Simulation summary

Formula & Space group & Functional & Remark & Mixing energy relative to Sr$_{2}$TiVO$_{6}$ and Ba$_{2}$TiVO$_{6}$ in the P4/mmm structure [meV per atom] \\
\hline
BaSrTiVO$_{6}$ & Pmmm, No. 47 & WC & doubtful: the cell and its end members may not have kept one structure & 4.274 \\